Computed values

PBEsol run on rhombohedral Al5Mo (R-3c, No. 167), atomic site-swapping disorder, long-range order parameter 0.74, where 1 is ordered and 0 random finished: smallest nearest-neighbour separation between molybdenum atoms = 2.52 Å, minimum Mo–Al nearest-neighbor distance = 2.57 Å, smallest nearest-neighbour separation between aluminum atoms = 2.59 Å
PBEsol on r2SCAN geometries run on hexagonal Si (P6_3/mmc, No. 194), glide on (10-10) with slip vector 1/3[-12-10], between atomic planes 1.11 Å apart, between its closer planes (remark: not checked against measurements) finished: γ_us (normal and lateral relaxation) = 1993 mJ/m²
HSE06 run on HfZrO4 (Pc), C on O's site next to interstitial H, an ordered alloy, in its lowest form at each charge (remark: its two charges lie on unlike sites or axes; not checked against measurements) finished: (1-/3-) level relative to the valence band maximum = 4.84 eV, pressure derivative of the (-1/-3) level position above the valence-band maximum = 14 meV/GPa, pressure coefficient of the depth of the (-1/-3) charge transition level below the conduction band edge = -3 meV/GPa
transition-state theory on r2SCAN+rVV10 run on amorphous MoO3 with 4.1 OH/nm² (model of the native oxide on Mo), reaction O-H* + MoO2Cl2 → O-MoO2Cl* + HCl at a full inhibitor layer of butylphosphonic acid (bound by BuPO3H2 + OH* → PC4H10O3* + H2O; 3.4 per nm²), less one molecule per cell,, 1.46 nm² cell, gas at 10 Pa (remark: not checked against measurements; from a constrained structure, not a true saddle; one patch of a glass that a learned potential made; the products lie above the transition state; the reference layer relaxed to a lower form; with estimated vibrations) finished: log10 of the net rate per site in s⁻¹ at 250 °C, for this reaction in the absence of competing ones = 1.0, log10 of the net rate per site in s⁻¹ at 400 °C, for this reaction in the absence of competing ones = 0.5, log10 of the net rate per site in s⁻¹ at 550 °C, for this reaction in the absence of competing ones = 0.3
B2GP-PLYP-D3(BJ)//ωB97X-D3(BJ) run on gas-phase dissociative ionization e⁻ + AlH2(iBu) → AlH(iBu)⁺ + H + 2 e⁻ (remark: not checked against measurements) finished: thermochemical reaction threshold ΔE(0 K) = 9.64 eV
ωB97M-V//r2SCAN+rVV10 run on a-TiO2 (4.1 OH/nm²), reaction O-H* + MoO2Cl2 → O-MoO2Cl* + HCl at a full inhibitor layer of butanethiol (bound by BuSH + OH* → C4H9S* + H2O; 2.7 per nm²), 1.46 nm² cell (remark: not checked against measurements; one patch of a glass that a learned potential made) finished: final-state energy with products adsorbed, relative to reactants at infinite separation = -0.67 eV
r²SCAN run on amorphous indium-zinc oxide (1:1 In:Zn), O atom (bonded to 3 In and 1 Zn at 2.02 to 2.20 Å), defect-free, quenched sample 4 (remark: such values missed their lab check; a learned potential made the glass) finished: C_Q (e²qQ/h) of ¹⁷O = -1.32 MHz, quadrupolar asymmetry parameter η_Q = 0.45
r²SCAN run on a-InGaZnO4 (cooling rate 270 K/ps), Ga atom (bonded to 4 O; 2.54 Å from the defect) at an O vacancy holding one H (charge +1; as H on metal; the missing O was bonded to 1 In and 3 Zn; nearest metals Zn at 1.9 Å, Zn at 2.3 Å, In at 2.6 Å, Zn at 2.9 Å and Ga at 3.2 Å) (remark: not checked against measurements; a learned potential made the glass; includes a lasting rearrangement of the glass; without the cell's charged background, about 0.2 eV higher per unit of positive charge; with the core hole its sign may differ) finished: Ga 1s binding energy shift in the initial-state approximation, relative to the Ga mean in the pristine film = -0.12 eV, initial-state Ga 1s core-level shift (CLS) from the same atom's binding energy in the pristine structure = -0.03 eV
rev-vdW-DF2 run on free-standing 2H-WS2 monolayer with an adsorbed Cl atom (remark: not checked against measurements) finished: neutral defect formation energy referenced to Cl2 gas = 0.47 eV
HSE06 on r2SCAN+rVV10 geometries run on a free-standing (01-12) film of 4 cation layers cut from α (corundum, R-3c) Ga2O3, indexed on a 5.0 × 5.0 × 13.4 Å cell, bare (remark: not checked against measurements; the k-mesh can miss a band edge) finished: bulk-referenced electron affinity (average of the two surfaces) = 3.23 eV
PBEsol + Landauer transport run on asymmetric 43.2° grain boundary (5 -8 4)/(-10 -2 1) (Σ35) in bcc Mo (remark: the same calculation in r2SCAN missed its lab check; may not be converged) finished: resistance-area product = 0.908 fΩ m², mean electron reflectance with the (5 -8 4) grain as the incident side = 52.8 %, mean electron reflectance with the (-10 -2 1) grain as the incident side = 53.8 %, area-normalised Landauer conductance, G/A = 0.5867 ×10¹⁵ S/m²
LDA run on wurtzite-structure GaN with 50% of its cation sites occupied by Sc, (0001) film at -3% biaxial strain, one quasi-random Ga24Sc24N48 cell, uniform polarization reversal through the layered hexagonal structure (remark: the same calculation in r2SCAN+rVV10 missed its lab check; real films switch at far lower fields) finished: ideal coercive field from the steepest point of the switching energy profile, forward = 29.1 MV/cm, intrinsic coercive field for backward switching, from the steepest slope of the energy path = 28.5 MV/cm